ferroelectric orthorhombic hafnium oxide, La incorporated on the Hf sublattice adjacent to F incorporated on the O sublattice, charge +1, spin 1/2, on the O site with 3 Hf at a mean 2.10 Å, about C1 symmetry, nucleus: F with 2 Hf at 2.11 to 2.18 Å and 1 La at 2.46 Å, part of the defect, 3.41 Å from the atom with the most spin | DD-PBE0 on HSE06 geometries (remark: a lower, rearranged state exists; the electron may be partly the host's own) | ¹⁹F isotropic hfc constant: 0.39 MHz | ¹⁹F axial hyperfine parameter (A∥ − a_iso)/2: 1.32 MHz | Voronoi spin population of the atom: 0.000 electrons